Formula	Space group	System	Method	Remark	Result
cubic RuPdGa2	Fm-3m	-	HISS	-	electronic density of states near the Fermi level (within about 0.2 eV) 0.300 states/eV per atom; mean magnitude of the group velocity on the Fermi surface 6.094 10⁵ m/s; Hill-averaged shear modulus G_H 71.94 GPa; aggregate Young's modulus Y (VRH) 193.4 GPa; elastic stiffness constant C11 281.2 GPa; elastic stiffness constant C12 169.5 GPa
monoclinic SrPtP2	P2/m	using the SrPtAs2 cell parameters	r2SCAN meta-GGA	-	electronic density of states near the Fermi level (within about 0.2 eV) 0.114 states/eV per atom
VNi2Al	Fm-3m	-	DFT (PBEsol)	-	electronic density of states near the Fermi level (within about 0.2 eV) 0.966 states/eV per atom; mean magnitude of the group velocity on the Fermi surface 2.314 10⁵ m/s
orthorhombic Au2CuAl	Cmmm	using the Pd2CuAl cell parameters	HSE06 hybrid DFT	-	electronic density of states near the Fermi level (within about 0.2 eV) 0.218 states/eV per atom; mean magnitude of the group velocity on the Fermi surface 12.20 10⁵ m/s
trigonal CrGa2Se4	P-3m1	-	rVV10	-	electronic density of states near the Fermi level (within about 0.2 eV) 0.434 states/eV per atom; spin polarization P close to the Fermi level 50.65 %; Hill-averaged shear modulus G_H 13.14 GPa; aggregate Young's modulus Y (VRH) 35.35 GPa; elastic stiffness constant C11 68.24 GPa; elastic stiffness constant C12 33.10 GPa
L21 HfPd2Sn	-	(001) in-plane biaxial strain of +1.6%	HSE06 hybrid DFT	-	electronic density of states near the Fermi level (within about 0.2 eV) 0.296 states/eV per atom; mean magnitude of the group velocity on the Fermi surface 6.113 10⁵ m/s; energy relative to the unstrained structure 0.231 meV/atom; half-trace of the in-plane stress tensor (compression negative) -0.040 GPa
hexagonal MnGa2Sn6	P-62m	-	DFT (PBEsol)	not the ground state	electronic density of states near the Fermi level (within about 0.2 eV) 0.582 states/eV per atom; elastic stiffness constant C11 49.86 GPa; elastic stiffness constant C12 77.25 GPa; elastic stiffness constant C13 39.02 GPa; elastic stiffness constant C33 65.97 GPa; elastic stiffness constant C44 16.25 GPa
hexagonal Sc2AlO	P63/mmc	-	HSE12s	-	electronic density of states near the Fermi level (within about 0.2 eV) 0.338 states/eV per atom; Hill-averaged shear modulus G_H 88.01 GPa; aggregate Young's modulus Y (VRH) 211.6 GPa; elastic stiffness constant C11 221.6 GPa; elastic stiffness constant C12 52.57 GPa; elastic stiffness constant C13 74.43 GPa